Computed values

With r2SCAN, we obtain for KSrCl₃ [No. 62] an average volume per atom of 31.7 Å³/atom.

Calculations on AuCrSe₂ [No. 160] with r2SCAN+rVV10 yield an average volume per atom of 20.6 Å³/atom.

Calculations on Co₃(P₂O₇)₂ [No. 14] with r2SCAN+U yield an average volume per atom of 11.5 Å³/atom.

With HSE06, we obtain for CsK₂As [No. 225] an average volume per atom of 36.1 Å³/atom.

Calculations on tetrapotassium divanadate (K₄V₂O₇) [No. 12] with r2SCAN+U yield an average volume per atom of 17.4 Å³/atom.

Calculations on TlSrF5 [P4/mmm] with optB86b-vdW yield an average volume per atom of 13.1 Å³/atom.

Calculations on AgVCl₆ [No. 148] with r2SCAN+rVV10 yield an average volume per atom of 21.9 Å³/atom.

Calculations on ZnHfF6 [R-3] with PBE yield an average volume per atom of 16.7 Å³/atom.